crystal	system	theory	remark	result
2,2,6,6-tetramethyl-3,5-heptanedione (enol) adsorbed on Si(100)-(2×1), with one H on each dimer atom	coverage 0.42 per nm², intact	rev-vdW-DF2//r2SCAN+rVV10	not checked against measurements; at best metastable, as a reacted form is lower in r2SCAN+rVV10	adsorption energy (negative if bound) -0.50 eV
SiH3(NiPr2) on an amorphous InGaZnO4 film surface with [OH] = 6.9 nm⁻²	non-dissociative adsorption, θ = 0.86 nm⁻²	HSE06-D3//r2SCAN+rVV10	not checked against measurements; one small patch, and a learned potential made the glass; the surface is metastable, as it has a lower form	adsorption energy (negative if bound) -0.99 eV
atomic O adsorbed on bare amorphous HfO2	coverage 0.84 per nm²	rev-vdW-DF2//r2SCAN+rVV10	not checked against measurements; one small patch, and a learned potential made the glass	adsorption energy (negative if bound) -3.08 eV; adsorption energy (against half a free O2 molecule) 0.01 eV
HfF4 on β-Si3N4(0001) with 6.0 F and 6.0 NH per nm²	non-dissociative adsorption, θ = 0.67 nm⁻²	RPBE-D3//r2SCAN+rVV10	not checked against measurements	adsorption energy (negative if bound) -0.51 eV